First-principles data

At the WC level, a neutral Sn-on-Mg antisite in Mg3Sn (Pm-3m) (32-atom cell, Sn-rich) (remark: doubtful) shows an E_f of -0.3 eV.

At the DFT (PBEsol) level, a neutral Ta vacancy in Ta2O5 (Cmmm) (28-atom cell, Ta-rich) shows an E_f of 13.5 eV.

According to PET-OMat-S+D3(BJ) (machine-learned potential), CaCdSbI (Pmm2) has a maximum phonon frequency at Γ (simulation cell) of 210.6 cm⁻¹.

According to DFT-LDA, I substituting for Se (next to 2 Sn and 1 Zr) in ZrSnSe4 (P2/m) (1 in 16) (remark: doubtful: it includes the strain energy of another functional's geometry) has a substitutional energy of -0.9 eV.